Computed values

Task: estimate the r²SCAN result for CaPtCu4 [P-6m2].
Answer: nearest neighbours (Cu–Cu) 2.48 Å, nearest neighbours (Pt–Cu) 2.55 Å and nearest neighbours (Ca–Pt) 2.93 Å

Task: estimate the r2SCAN+U+rVV10 result for RbCrCl3 [#2].
Answer: mean Bader basin volume (Rb) 28.1 Å³, mean Bader basin volume (Cr) 11.3 Å³ and mean Bader basin volume (Cl) 30.1 Å³

Q: What does r²SCAN give for UPt [#63]?
A: The states at the Fermi level is 1.18 per eV per atom.

Q: What does r²SCAN give for Y4UAs5 [#87]?
A: The site moments (U) is 2.28 μB.